{"formula": "Nb2Cr3Al", "sg": "R-3m, No. 166", "xc": "r2SCAN", "⟨ε2^inter⟩ (800–2500 nm)": 52}
{"formula": "Ti2Co2Pt2ZnAl", "sg": "P-4m2, No. 115", "xc": "r2SCAN", "⟨ε2^inter⟩ (800–2500 nm)": 16}
{"formula": "Ag5Sb", "sg": "C2/m, No. 12", "xc": "r2SCAN", "⟨ε2^inter⟩ (800–2500 nm)": 36}
{"formula": "YCoSn3", "sg": "I4mm, No. 107", "xc": "r2SCAN", "⟨ε2^inter⟩ (800–2500 nm)": 39}
{"formula": "Y8AsP3Te3", "sg": "R-3m, No. 166", "xc": "r²SCAN+rVV10", "⟨ε2^inter⟩ (800–2500 nm)": 12}
{"formula": "Hf5In3", "sg": "P4/mmm, No. 123", "xc": "r2SCAN", "⟨ε2^inter⟩ (800–2500 nm)": 23}
{"formula": "Ti2Ir2PdCuAl2", "sg": "P-4m2, No. 115", "xc": "r2SCAN", "⟨ε2^inter⟩ (800–2500 nm)": 22}
{"formula": "CrNiIr2", "sg": "I4/mmm, No. 139", "xc": "r2SCAN", "⟨ε2^inter⟩ (800–2500 nm)": 61}